Computed values

formula	symmetry	functional	result
triclinic Pd$_{13}$B$_{2}$	P$\bar{1}$	r2SCAN	elastic modulus c$_{24}$ 7.4 GPa; elastic modulus c$_{25}$ 4.6 GPa; elastic modulus c$_{26}$ -17.1 GPa; elastic modulus c$_{34}$ -1.1 GPa; elastic modulus c$_{35}$ -4.5 GPa; elastic modulus c$_{36}$ 4.8 GPa
tetragonal La$_{2}$Y$_{9}$Sc	P4/mmm	r2SCAN	scandium 3d occupation number per atom 1.7; DOS-weighted average of E − E$_{F}$ over occupied Sc 3d states -0.71 eV